Calculated properties

## MnSnAl [P4₂/mmc, no. 131], at the lattice parameters of MnGaAl
DFT-r2SCAN results
magnetic moment: 0.66 μB per atom

## In₃GaPSb₃ [R3m, no. 160], 0.5 GPa
DFT-r2SCAN results
volume: 30.9 Å³ per atom

## Ba₂RhPd [R3m, no. 160]
SCAN+rVV10 results
volume: 36.6 Å³ per atom

## La₂CrMoO₈ [C2, no. 5]
DFT-HSE06 results
remark: doubtful: the cell and its end members may not have kept one structure
energy of mixing from LaMoO4 and LaCrO4 in the C2/c structure: -77.31 meV/atom